## wz-Al0.67Sc0.33N with a cation-site Ga concentration of 16.7%, (0001) film, -2% biaxial strain, Al24Sc16Ga8N48 SQS cell, homogeneous polarization switching via the h-BN-like structure
HSE06 on r²SCAN+rVV10 geometries results
remark: not checked against measurements
switching barrier: 410.1 meV per formula unit

## clean Ru(0001), reaction Hf(NMe2)4 → C8H23HfN4* + H* (by C-H scission; Hf(NMe2)4 = tetrakis(dimethylamido)hafnium) at a full inhibitor layer of isopropanol (bound by iPrOH → C3H7O* + ½ H2; 3.8 per nm²), 1.57 nm² surface unit cell
rev-vdW-DF2//r²SCAN+rVV10 results
remark: not checked against measurements; an unconfirmed saddle; the inhibitors move aside, over an unknown barrier
transition-state energy (relative to the separated reactants): 0.79 eV
activation barrier (from the adsorbed state): 1.30 eV
shift of the transition-state energy by the inhibitor (inhibited less uninhibited surface, each at its best site): 3.63 eV

## amorphous GaZnO_x (Ga/Zn = 1/1), Ga atom (bonded to 4 O at 1.83 to 1.87 Å) (the higher in coupling of 2 such), pristine, quenched model 1
r²SCAN with semicore states results
remark: such values missed their lab check; a learned potential made the glass
quadrupole coupling C_Q of ⁷¹Ga: 6.2 MHz

## AlN(0001), with NH2 on three in four of the top Al atoms and NH3 on the rest, carrying the product of Mo(CO)6 → Mo(CO)5* + CO, reaction Mo(CO)5* + H2 → Mo(CO)5(H2) (which leaves the surface), 1.00 nm² surface unit cell
ωB97M-V//r²SCAN+rVV10 results
remark: not checked against measurements; the polar slab has an unscreened field
activation barrier (from the adsorbed state): 0.91 eV
transition-state energy (relative to the separated reactants): 0.82 eV
reaction energy (from the separated reactants to the adsorbed products): 0.20 eV
reaction energy (from the separated reactants to the separated products): 0.70 eV
desorption energy of the gaseous product: 0.50 eV

## N_O defect in amorphous InGaZnO4 with a low mass density of 5.24 g cm⁻³, O site originally coordinated by two Ga (1.81, 1.86 Å) and one Zn (2.00 Å), Fermi level at the CBM, referenced to ½N2 and ½O2
HSE06 results
remark: a learned potential made the glass; not checked against measurements, and a related check on crystals missed; a single hole may be bound too weakly; one site in one model
formation energy (charge 0): 4.57 eV

## 4H-carborundum, (Al(Si) + H(i)) complex, 4H polytype, charge -1, spin 1/2, on the quasi-cubic site of Si, about Cs symmetry, nucleus: Si with 4 C at 1.85 to 1.90 Å, 3.89 Å from the atom with the most spin, mean of 2 alike
HSE06 results
remark: this charge is never the stable one; the isotropic part lacks core polarization
isotropic ²⁹Si hyperfine coupling a: -40.6 MHz
axial ²⁹Si hyperfine coupling b (A∥ = a + 2b): -4.47 MHz

## gaseous CrBr3, name: chromium tribromide
ωB97M-V//ωB97X-D3(BJ) results
Cr 3d share of the extra electron's orbital in the relaxed anion: 54 %
Br 4p share of the extra electron's orbital in the relaxed anion: 42 %
root-mean-square radius of the extra electron's orbital in the relaxed anion: 1.8 Å

## fluorine interstitial defect in amorphous In-Ga-Zn oxide of metal composition In:Ga:Zn = 2:1:2, charge -1, as a fluoride ion, with F bonded to Zn at 2.03 Å, In at 2.26 Å, Zn at 2.48 Å
r²SCAN results
remark: a learned potential made the glass
highest harmonic wavenumber of the defect's atoms, with the host held: 317 cm-1
Bader charge of that F: -0.80 e

## second transition state in the aqueous cleavage of the Si-H bond of Si(SiH3)(SnH3)(OH)-H (a cluster model of SiGeSn) by OH⁻, 3 further explicit waters, etchant at 1 mol/L, associative path; at this point: Si-H breaks
B3LYP-D4/C-PCM results
Si-H distance (bond to the leaving group): 3.339 Å
magnitude of the imaginary frequency: 118 cm-1

## 6-atom platinum nucleus on the graphene surface, most stable configuration found, no reaction with the surface
PBEsol results
remark: the same calculation in r2SCAN+rVV10 missed its lab check; the program warned about an electronic state; a cluster changed between flat and heaped in this method; the flat form isn't level
binding energy per atom against free atoms (positive if bound): 4.06 eV

## rutile-structured TiO2 with 1 aluminum substituted for titanium and 1 interstitially incorporated hydrogen per 8 formula units, most stable configuration found, (110)-oriented film coherently strained on RuO2, P1 symmetry, axes of the ideal rutile cell with a ≤ b, monodomain, 0 K, fixed strain
r²SCAN+rVV10 with PBEsol's Born charges and ε∞ results
remark: this method missed its lab check; a very soft mode makes the permittivity uncertain normal to the film; the cell is polar, so this may be a frozen ferroelectric's response; undoped rutile TiO2 comes out much too soft
mean static permittivity: 149
static permittivity normal to the film: 213
static permittivity along a: 128
static permittivity along b: 150
static permittivity along c: 169

## LiF(100), top Li atom (originally bonded to 5 F) carrying 1 Cl (the surface has 1 F fewer), surface unit cell of 1.18 nm²
r²SCAN+rVV10 results
Bader charge of the Li atom: 0.91 e
outward displacement of the Li atom: 0.09 Å
length of the Li atom's shortest bond to the surface: 1.88 Å
number of the Li atom's remaining bonds to the surface: 4